P$_3$Rb$_4$ (Cmcm) by HSE → calculated direct band gap 0.79 eV
Zn(AsF6)F (Imma) by HSE → calculated direct band gap 6.34 eV, calculated band gap in the presence of spin-orbit coupling 6.33 eV